Computed values

Calculations on Pt substituting for Zn in chalcopyrite ZnSiP2 [I-42d] (25% Pt) with DSH (remark: doubtful) yield a total spin magnetic moment of the cell of 0.000 μB.
With SCAN+rVV10, we obtain for Ti₆AlInO₂ [Amm2] a density of states within about 0.4 eV of the Fermi energy of 0.608 states/eV per atom.
With DFT (PBEsol), we obtain for Pt₃Ag₇ [Pmm2] a Debye temperature (elastic) of 241.7 K.
With MACE-MPA-0 (machine-learned potential), we obtain for a neutral zirconium-on-nickel antisite defect (7-fold site) in ZrNi₃Ge₂ [P6₃/mmc] (36-atom simulation cell, with respect to the elemental phases) a formation energy of 1.70 eV.
With hybrid DFT (HSE06), we obtain for a neutral Cu-on-Sn antisite in Cu7Sn [Fm-3m] (32-atom cell) a density of states within about 0.4 eV of the Fermi energy of 0.212 states/eV per atom.
Calculations on Sc₆Al₂PO₁₁ [P1] (dopant pair: middle) with hybrid DFT (HSE06) yield a calculated max. energy gap near EF of 2.733 eV, a calculated HOMO-LUMO energy gap ΔEHL of 2.733 eV and an energy change ΔE on forming the pair from isolated defects of -3.422 eV.
With hybrid DFT (HSE06), we obtain for the (001) Ir₆CoGa₅ surface [Immm] (slab thickness = 12.7 Å) (remark: doubtful: it includes the strain energy of another functional's geometry) a surface energy of 1.80 J/m^2.
With DFT (PBEsol), we obtain for sulfur replacing bromine in HfCl₂Br₂ [P2/c] (substitution level 1/12) (remark: doubtful: it includes the strain energy of another functional's geometry) a ΔE_sub of 2.44 eV.
Calculations on a neutral cadmium vacancy defect (next to 4 Se) in Cd₅S₂Se₃ [I-4m2] (30-atom simulation cell, with respect to the elemental phases) with vdW-DF-cx (remark: doubtful: it includes the strain energy of another functional's geometry) yield a formation energy of 3.37 eV.
With r²SCAN+SOC, we obtain for the (010) Y₆CSe₅ surface [C2/m] (slab thickness = 11.9 Å) (remark: doubtful: it includes the strain energy of another functional's geometry) a surface energy of 0.88 J/m^2.
Calculations on LaY₂Sc₂ [P4/mbm] with PET-OMat-S (machine-learned potential) yield a single-crystal elastic constant C44 of 27.41 GPa, a Voigt-Reuss-Hill Poisson ratio ν_VRH of 0.261, a polycrystalline longitudinal sound velocity of 3.925 km/s, a polycrystalline shear wave velocity of 2.232 km/s and a Debye temperature (elastic) of 235.7 K.
With TM, we obtain for the (10-10) surface of Mg3Ir2CuIn3 [P-62m] (6.6 Å film) a density of states within about 0.2 eV of the Fermi energy of 0.450 states/eV per atom.
With DFT (PBEsol), we obtain for the (001) surface of LiO2 [Pbca] (7.4 Å film) a calculated energy band gap of 0.46 eV.
Calculations on neutral oxygen in an interstitial position in ScBiSe [P4/nmm] (24 atoms/cell) with DFT (LDA) yield a density of states within about 0.4 eV of the Fermi energy of 0.409 states/eV per atom.
With DFT (LDA), we obtain for a neutral tellurium vacancy defect (site 2 of 3) in Pb₃Zn₂S₂Te₃ [Cm] (30 atoms/cell) a calculated max. energy gap near EF of 0.409 eV and a calculated HOMO-LUMO energy gap ΔEHL of 0.409 eV.
Calculations on the (11-20) NaSe surface [P6₃/mmc] (slab thickness = 9.3 Å) with HISS yield a calculated direct band gap of 2.099 eV.